Computed values

PET-MAD-S 1.6+D3(BJ) (machine-learned potential) run on AlAs4Ga3 (P-4m2, no. 115), Se on the As site (next to 2 Al and 2 Ga), 1 in 16 finished: substitution energy = -0.25 eV
HSE06 run on Ga2Al2NP3 (R3m), neutral N vacancy, 32-atom cell, from the pure elements (remark: doubtful: it includes the strain energy of another functional's geometry) finished: formation energy = 2.22 eV
BLYP run on (100)-oriented CFeLaN surface (P4/nmm, no. 129), 9.0 Å film (remark: doubtful: it includes the strain energy of another functional's geometry) finished: surface energy = 1.44 J/m²
PBEsol run on Br8NiPtTl4 (I4/mmm, no. 139) finished: energy of mixing from Tl2PtBr4 and Tl2NiBr4 in the P4/mmm structure = -0.651 meV/atom
HSEsol run on PtNi3 (I4/mmm) finished: magnetic moment = 0.76 μB per atom; vs experiment: Ni0.75Pt0.25 (alloy): saturation moment per atom = 0.44 μB
TM run on Al4NiPt4Ru3 (Cm, no. 8), Pb on the Pt site (next to 3 Al and 5 Ru), 1 in 12 finished: density of states within about 0.4 eV of the Fermi level = 0.726 states/eV per atom
HSE06 run on Hg3SSe2 (Cc), (010) surface, 6.4 Å film finished: calculated smallest direct gap = 1.417 eV
PBEsol run on (110)-oriented rock-salt tin monoarsenide surface (Fm-3m, no. 225), 16.2 Å film finished: work function = 4.58 eV